DFT results

formula  symmetry  case  functional  remark  substitution energy [eV]
Au (gold)  -  Mn_Au center, 1 in every 27 substituted  DFT (PBEsol)  doubtful  0.06
zinc-blende magnesium selenide  -  Au_Mg center, 1 in every 27 substituted  DFT (PBE)  doubtful: it includes the strain energy of another functional's geometry  4.00
Si2GeSn  P3m1  Sb_Sn center (site 2 of 2), 1 in every 8 substituted  DFT (PBEsol)  doubtful: it includes the strain energy of another functional's geometry  0.49
Ti4Mo4C5  Cm  Hf_Ti center (site 2 of 3), 1 in every 8 substituted  r2SCAN meta-GGA  -  0.13